Calculated properties

Crystal; System; Functional; Isotropic hyperfine parameter A_iso of ¹⁴N [MHz]; Axial part b of the ¹⁴N hyperfine interaction (A∥ = a_iso + 2b) [MHz]; e²Qq/h (¹⁴N) [MHz]; Site spin magnetisation (Voronoi-cell integration) [electrons]
w-AlN; osmium atom occupying an aluminum lattice site, charge +3, spin 1, about C3v symmetry, nucleus: N with 4 Al at 1.86 to 1.91 Å, 3.7 Å from the atom with the most spin, mean of 6 alike; DD-PBE0 on HSE06 geometries; 0.65; 0.25; 0.12; 0.008